Crystal, Space group, Case, Functional, Result
Sc3GeN2, "P63/mmc, #194", at p = 6 GPa, LDA, density of states within about 0.4 eV of the Fermi level 0.202 states/eV per atom
Li3AgAl4O8, "R-3m, #166", -, SevenNet-0 (machine-learned potential), volume 10.4 Å³ per atom